{"compound": "V_O + N near the interface of a-Al2O3 on a-InGa3Zn2O8", "system": "0.8 Å into the a-InGa3Zn2O8 from interface 2", "method": "DFT-HSE06", "remark": "one site in one model; a lower electronic state wasn't relaxed; includes a wider rearrangement of the stack; this method missed its lab check", "(+4/+3) charge transition level above the a-InGa3Zn2O8 VBM [eV]": 1.21, "(+3/+1) charge transition level above the a-InGa3Zn2O8 VBM [eV]": 1.46}